quartz (SiO2) [P3221, No. 154], substitutional N impurity at the O site next to the Li interstitial, charge -1, spin 1/2, about C1 symmetry | DD-PBE0 on HSE06 geometries (remark: this charge is never the stable one) | total spin-up minus spin-down population of the Li atoms: 0.00 electrons | total spin-up minus spin-down population of the N atoms: 0.00 electrons | total spin-up minus spin-down population of the O atoms: 0.44 electrons | total spin-up minus spin-down population of the Si atoms: 0.56 electrons